Simulation summary

Formula & Space group & Functional & Result \\
\hline
CaInAlTe$_4$ & I$\bar{4}$ & r2SCAN+rVV10 & formation energy from the elements -0.81 eV per atom \\
Sb2C6AsF9 & P1 & r2SCAN+rVV10 & volume 13.4 A^3/atom \\